DFT results

## lanthanum aluminate (LaAlO3) [I4/mcm], -3% [001] uniaxial strain
PET-MAD-S 1.6 (machine-learned potential) results
lowest optical phonon at the zone centre (negative if imaginary): -75.84 cm⁻¹

## GeO4Si [Cmmm], +1.12% [001]/[100] shear strain
MACE-MPA-0+D3(BJ) (machine-learned potential) results
lowest optical phonon at the zone centre (negative if imaginary): 187.2 cm⁻¹

## tungsten trisulfide (WS3) [Pm-3m], +2.4% biaxial strain parallel to (111)
PBEsol results
remark: doubtful
lowest optical phonon at the zone centre (negative if imaginary): 36.00 cm⁻¹

## Bi2GeSe2Te2 [I-4m2]
PET-OMAD-S (machine-learned potential) results
lowest optical phonon at the zone centre (negative if imaginary): -85.43 cm⁻¹

## magnesium titanate (MgTiO3) [R3m]
MACE-MPA-0 (machine-learned potential) results
lowest optical phonon at the zone centre (negative if imaginary): -80.07 cm⁻¹

## D022 tantalum trialuminide
PBEsol results
lowest optical phonon at the zone centre (negative if imaginary): 162.2 cm⁻¹

## Ca2In2O5 [C2/c]
SevenNet-l3i5 (machine-learned potential) results
lowest optical phonon at the zone centre (negative if imaginary): -177.3 cm⁻¹

## CdHg2Se3 [Imm2]
Stillinger-Weber (force field) results
lowest optical phonon at the zone centre (negative if imaginary): 58.39 cm⁻¹

## ZrCoGe2 [Pmc21]
PET-OMat-S (machine-learned potential) results
lowest optical phonon at the zone centre (negative if imaginary): 38.04 cm⁻¹

## IrCoSi4 [P4/mmm]
PBE results
lowest optical phonon at the zone centre (negative if imaginary): 129.6 cm⁻¹

## O6Pb2SnTi [I4mm]
MACE-MPA-0 (machine-learned potential) results
lowest optical phonon at the zone centre (negative if imaginary): 31.24 cm⁻¹

## rock-salt hafnium nitride, -3% [001] uniaxial strain
SevenNet-0 (machine-learned potential) results
lowest optical phonon at the zone centre (negative if imaginary): 328.4 cm⁻¹

## WMoS2Se2 [P-6m2], +2.4% biaxial strain in the (0001) plane
MACE-MPA-0+D3(BJ) (machine-learned potential) results
lowest optical phonon at the zone centre (negative if imaginary): 16.14 cm⁻¹

## Cu2GaInO4 [P2/m], -3% [100] uniaxial strain
LDA results
lowest optical phonon at the zone centre (negative if imaginary): 45.25 cm⁻¹

## Y2NiMnO6 [P-6m2]
MACE-MPA-0 (machine-learned potential) results
lowest optical phonon at the zone centre (negative if imaginary): 95.74 cm⁻¹

## VBGe2 [R3m]
PET-OMat-S (machine-learned potential) results
lowest optical phonon at the zone centre (negative if imaginary): 75.92 cm⁻¹

## TaNbP2 [Imm2], +3% biaxial strain in the (001) plane
PET-OMAD-S (machine-learned potential) results
lowest optical phonon at the zone centre (negative if imaginary): 146.4 cm⁻¹

## delafossite silver indium oxide [R-3m]
PET-OMat-S+D3(BJ) (machine-learned potential) results
lowest optical phonon at the zone centre (negative if imaginary): 77.86 cm⁻¹

## Al2As5In4Sb [Cm]
PET-OMAD-S (machine-learned potential) results
lowest optical phonon at the zone centre (negative if imaginary): 40.18 cm⁻¹

## Ag2K2SeTe [P4mm], +1.6% [001] uniaxial strain
PET-OMat-S+D3(BJ) (machine-learned potential) results
lowest optical phonon at the zone centre (negative if imaginary): 35.11 cm⁻¹

## Hf4SiC [Imma]
PET-OMAD-S (machine-learned potential) results
lowest optical phonon at the zone centre (negative if imaginary): 71.58 cm⁻¹

## TiWRu2 [P4/mmm]
MACE-MPA-0 (machine-learned potential) results
lowest optical phonon at the zone centre (negative if imaginary): 98.88 cm⁻¹

## yttrium tantalate (YTaO4) [P-4m2]
MACE-MPA-0 (machine-learned potential) results
lowest optical phonon at the zone centre (negative if imaginary): -147.0 cm⁻¹

## BaBiO2Cl [Cmcm], on the lattice of PbBiO2Cl
PET-MAD-S 1.6 (machine-learned potential) results
lowest optical phonon at the zone centre (negative if imaginary): 72.21 cm⁻¹

## CdSeSnTe [P4/mmm]
LDA results
lowest optical phonon at the zone centre (negative if imaginary): -37.27 cm⁻¹

## Cd4S3Te [P-43m], uniaxial strain ∥ [111]: +2.4%, transverse dimensions constant
PBEsol results
lowest optical phonon at the zone centre (negative if imaginary): 47.82 cm⁻¹

## AlGa2InO6 [Cm]
MACE-MPA-0+D3(BJ) (machine-learned potential) results
lowest optical phonon at the zone centre (negative if imaginary): 103.9 cm⁻¹

## zinc oxide (ZnO) [P42/mmc]
rigid-ion Morse (force field) results
lowest optical phonon at the zone centre (negative if imaginary): 103.4 cm⁻¹

## In4As3P [P-43m]
PBE results
remark: doubtful
lowest optical phonon at the zone centre (negative if imaginary): 52.53 cm⁻¹

## Co3RuSi8 [R-3m]
SevenNet-0 (machine-learned potential) results
lowest optical phonon at the zone centre (negative if imaginary): 57.70 cm⁻¹

## tantalum pentoxide (Ta2O5) [Cmmm], -2% [010] uniaxial strain
CHGNet 0.3.0 (machine-learned potential) results
lowest optical phonon at the zone centre (negative if imaginary): -68.30 cm⁻¹

## GeSi3O8 [C2/m], +1% biaxial strain in the (100) plane
PBEsol results
lowest optical phonon at the zone centre (negative if imaginary): 209.0 cm⁻¹
mean electronic relative permittivity: 3.705
long-wavelength refractive index (mean over directions): 1.925